Simulation summary

[r2SCAN+rVV10] cubic tungsten dioxide [Fm-3m], (110) slab, film thickness 3.5 Å: DOS within ~0.2 eV of EF = 0.702 states/eV per atom
[PBEsol] rhombohedral Sc₄PtZn₂Ga [R-3m], neutral antisite Sc on the Zn sublattice, supercell of 32 atoms: DOS within ~0.4 eV of EF = 0.769 states/eV per atom
[SevenNet-0 (machine-learned potential)] cubic magnesium nitride [Ia-3], substitutional Cr on the Mg site, 1/24 substitution: substitution energy = 0.81 eV
[r²SCAN] tetragonal uranium oxysulfide [P4/nmm] (remark: doubtful): DOS within ~0.2 eV of EF = 0.520 states/eV per atom, spin polarization around the Fermi energy = 100 %
[PBEsol] tetragonal WCr₄ [I4/m], neutral antisite W on the Cr sublattice, supercell of 25 atoms: DOS within ~0.4 eV of EF = 0.756 states/eV per atom
[BEEF-vdW] tetragonal Ag₃Te₂ [P-42₁m]: DOS within ~0.2 eV of EF = 0.735 states/eV per atom
[SOGGA11] rhombohedral Y₂Co₃Rh [R-3m] (remark: not the ground state; doubtful): ΔEf = -0.37 eV atom⁻¹
[r²SCAN] monoclinic La₂GaN₃ [C2/c]: average volume per atom = 15.6 Å^3/atom
[PBEsol] orthorhombic Ga₅Sb₃Se₃ [Pmm2]: average volume per atom = 27.7 Å^3/atom
[vdW-DF2] SnSiGe2 [Pmc21], (010) surface, 21.3 Å film, hydrogen-capped: EA = 4.13 eV
[PET-OMAD-S (machine-learned potential)] monoclinic Sn₅Ge₄Si₃ [Cm], substitutional Bi on the Sn site (next to 1 Ge and 3 Sn), 1/15 substitution: substitution energy = 0.44 eV
[HSE06] hexagonal TaCo [P6₃/mmc], (10-10) slab, film thickness 4.3 Å: net magnetic moment μ = 0.69 μ_B/atom
[PBEsol+DMFT] ilmenite magnesium titanate, substitutional Cr on the Mg site, 1/14 substitution: maximum long-time d-shell magnetic moment in the paramagnetic phase = 2.931 Bohr magnetons, largest instantaneous d-electron local moment = 3.061 Bohr magnetons
[LDA] hexagonal RuCo₃ [P-6m2], (11-20) slab, film thickness 7.7 Å: net magnetic moment μ = 1.16 μ_B/atom
[BLYP] triclinic copper tungstate [P-1], substitutional Rh on the Cu site, 1/4 substitution (remark: not the ground state; doubtful: the moment doesn't fit the electron count, so bands are partly filled on this k-mesh): M_tot per cell = 1.356 Bohr magnetons, largest atomic spin magnetic moment = 0.442 Bohr magnetons
[HSE06] orthorhombic FeCo₁₀Ni [Pmm2] (remark: doubtful: the cell isn't fully relaxed): calculated band-gap energy = 0.00 eV
[r²SCAN] In5NAs3Sb [R3m]: average volume per atom = 27.0 Å^3/atom
[PBEsol] MgZn3Te4, (11-20) film, about 11 Å thick, with S for the outermost Te: ionization potential (IP) = 5.39 eV
[r²SCAN] L12 TaCo₃ [Pm-3m]: DOS within ~0.2 eV of EF = 0.701 states/eV per atom, average electron speed at the Fermi level = 3.035 10⁵ m/s
[PBEsol+DMFT] trigonal RbNiInCl₆ [P312]: maximum long-time d-shell magnetic moment in the paramagnetic phase = 1.877 Bohr magnetons, largest instantaneous d-electron local moment = 1.911 Bohr magnetons
[HSE06] hexagonal Nb₅Si₄ [P6₃/mcm], neutral Nb vacancy defect (7-fold site), niobium-rich, 36 atoms/cell (remark: doubtful: it includes the strain energy of another functional's geometry): defect formation energy = 2.05 eV
[PBEsol] trigonal InAl₃PAs₃ [P3m1], (11-20) slab, film thickness 4.0 Å: ionization potential (IP) = 5.70 eV
[PBEsol] La5NS4 [R-3m], (11-20) surface, 7.9 Å film: DOS within ~0.2 eV of EF = 0.622 states/eV per atom
[r2SCAN+SOC] tetragonal YSc₂Pd₃ [P4/mmm]: DOS within ~0.2 eV of EF = 0.594 states/eV per atom